When ScPb₂TaO₆ (Pmm2, orthorhombic) (-3% uniaxial strain along [100], other dimensions held) is calculated with r2SCAN, the hole mass (harmonic mean over directions) is 0.513 m_e, the energy relative to the unstrained cell is 12.83 meV/atom and the uniaxial stress, positive in tension is -9.745 GPa.
When In2Al3As5 (R3m) (-3% biaxial strain in the (0001) plane) is calculated with PBEsol, the hole mass (harmonic mean over directions) is 0.149 m_e, the energy relative to the unstrained cell is 20.37 meV/atom and the mean in-plane stress, positive in tension is -4.511 GPa.
When LaGaB₂O₆ (R3, rhombohedral) is calculated with PBE (remark: doubtful), the hole mass (harmonic mean over directions) is 3.888 m_e.
We ran TPSS on ordered Mg₀.₇₅Zn₀.₂₅Te (P4̄3m, cubic) (+1% biaxial strain in the (111) plane) and found that its hole mass (harmonic mean over directions) is 0.372 m_e, its energy relative to the unstrained cell is 0.877 meV/atom and its mean in-plane stress, positive in tension is 0.672 GPa.
When Y₂GeTiO₆ (R32, rhombohedral) is calculated with r2SCAN, the hole mass (harmonic mean over directions) is 2.325 m_e.
When YTaO₄ (P4̄m2, tetragonal) is calculated with LDA (VWN), the hole mass (harmonic mean over directions) is 1.327 m_e.
We ran PBE on vacancy-ordered double perovskite Rb₂TeCl₆ (-1.2% biaxial strain in the (001) plane) (remark: doubtful) and found that its hole mass (harmonic mean over directions) is 2.151 m_e.
When BiOBr (Pnma) (+1.5% biaxial strain in the (001) plane) is calculated with r2SCAN+D4, the hole mass (harmonic mean over directions) is 1.114 m_e.